At the PET-MAD-S 1.6 (machine-learned potential) level, the (112̄0) facet of Zr₂Se (space group P6₃/mmc) (thickness t = 6.9 Å) shows a surface energy of 1.6 J/m2.